Crystal	Space group	Functional	Result
trigonal F6KPuRb	#163	r2SCAN+U	energy above the ground-state hull 88 meV atom⁻¹; ρ_calc 4.09 g/cm^3
monoclinic Bi5In4Sn2	#12	r2SCAN+rVV10	DOS at EF 0.40 per eV per atom
InS	R-3m	r2SCAN shifted to the HSE06 gap	calculated blueshift of the absorption onset from the bandgap 0.79 eV; photon energy at which the direct absorption coefficient reaches 10 μm⁻¹ 1.91 eV; α_dir(589 nm) 22 per μm; ideal solar cell efficiency for a 0.5 μm thick absorber with direct absorption only 10.6 %
monoclinic Co2Ge3	#15	r2SCAN	resistivity–mean free path product along the worst axis 54.1 ×10⁻¹⁶ Ω m²; transport spin polarization -9 %
triclinic CuPS5Ta	#2	r2SCAN+rVV10	elastic constant C11 128 GPa; elastic constant C12 9.1 GPa; elastic constant C13 14.9 GPa; elastic constant C22 28.8 GPa; elastic constant C23 8.3 GPa; elastic constant C33 61.7 GPa
rhombohedral N2NdPr	#166	r2SCAN shifted to the HSE06 gap	refractive index extrapolated to infinite wavelength 3.87; ion-clamped dielectric constant 15.0; refractive index at 589 nm 2.66; Δn (long-wavelength limit) 0.006; birefringence at a wavelength of 589 nm 0.002; photon energy at which the direct absorption coefficient reaches 1 μm⁻¹ 0.67 eV
rhombohedral F12Li3Na3V2	#167	r2SCAN+U shifted to the HSE06 gap	photon energy at which the direct absorption coefficient reaches 10 μm⁻¹ 7.49 eV; α_dir(589 nm) 0.00 per μm; ideal solar cell efficiency for a 0.5 μm thick absorber with direct absorption only 0.1 %
tetragonal AuPd5Sb	#123	r2SCAN	imaginary part of the interband dielectric function at 3 eV 11; imaginary part of the interband dielectric function at 5 eV 4.4